Calculated properties

Q: What does r²SCAN give for zinc metasilicate (ZnSiO3) (Pbca)?
A: The square root of the a-axis mean-square displacement of Zn at 298 K is 0.077 Å, the rms vibrational amplitude of Zn in the b direction at 298 K is 0.094 Å, the root-mean-square displacement of zinc along the c axis at 298 K is 0.099 Å, the square root of the a-axis mean-square displacement of Si at 298 K is 0.065 Å, the rms vibrational amplitude of Si in the b direction at 298 K is 0.067 Å and the root-mean-square displacement of silicon along the c axis at 298 K is 0.075 Å.

Task: estimate the r2SCAN + spin-orbit coupling result for conduction-band electrons in AsNaSr (P-62m).
Answer: 300 K Seebeck coefficient when doped to 1e+18 carriers per cubic centimeter -267 uV/K, 300 K Seebeck coefficient when doped to 1e+19 carriers per cubic centimeter -105 uV/K and 300 K Seebeck coefficient when doped to 1e+20 carriers per cubic centimeter -50 uV/K